Calculated properties

[r²SCAN+D3(BJ)] Pt3SnS3Se5 (space group Pm), biaxial ε_∥ = +1%, (001) plane: energy relative to the unstrained cell = 2.266 meV/atom, mean in-plane stress, positive in tension = 1.677 GPa
[HSE06+D3(BJ)] C9H7As3 (space group P-1): volume = 13.6 Å³ per atom